Computed values

Calculations on the (110) surface of Fe3Co3Pt2Ni2 in P4mm (3.9 Å film) with GGA-PBEsol yield a mean distance to the nearest neighbour of 2.384 Å, a distance between the film's outermost nuclei of 2.209 Å and a shortest distance between two atoms of 2.322 Å.

With r²SCAN, we obtain for a (010)-oriented orthorhombic MgHg₄SeTe₄ surface in Imm2 (9.1 Å film) a mean distance to the nearest neighbour of 2.714 Å, a distance between the film's outermost nuclei of 7.970 Å and a shortest distance between two atoms of 2.530 Å.

Calculations on a (100)-oriented tetragonal YPdBi₂ surface in P4/nmm (9.2 Å film) with GGA-PBEsol yield a mean distance to the nearest neighbour of 2.872 Å, a distance between the film's outermost nuclei of 7.855 Å and a shortest distance between two atoms of 2.718 Å.

With r²SCAN, we obtain for a (11-20)-oriented trigonal BaYPd₂Ga₂ surface in P-3m1 (4.5 Å film) a mean distance to the nearest neighbour of 2.732 Å, a distance between the film's outermost nuclei of 2.622 Å and a shortest distance between two atoms of 2.542 Å.